[a mean-field microkinetic model on optB88-vdW//rev-vdW-DF2 (worse than guessing on published processes)] W thermal ALD process WO₂Cl₂/1,3-cyclohexadiene on W(110), doses: 10 Pa for 2 s then 100 Pa for 10 s, with 5 s purges, chd: 1,3-cyclohexadiene (remark: this model missed its lab check; saturation is unsure, as dense layers rebuild the surface; no growth of W; that may be false, as this functional puts deposition too far uphill): net W GPC at 100 °C = 0.00 atoms/nm², net W GPC at 200 °C = 0.00 atoms/nm², net W GPC at 300 °C = 0.00 atoms/nm², net W GPC at 400 °C = 0.00 atoms/nm²